{"compound": "MgBeSe2", "space_group": "I-42d, No. 122", "method": "DFT (LDA)", "elastic stiffness c33 [GPa]": 75.67, "elastic stiffness c44 [GPa]": 40.72, "Poisson's ratio from the Hill-averaged bulk and shear moduli": 0.310, "longitudinal wave speed c_L in a polycrystal [km s⁻¹]": 5.145, "transverse acoustic velocity v_T in polycrystalline form [km s⁻¹]": 2.701, "Debye temperature (elastic) [K]": 329.1}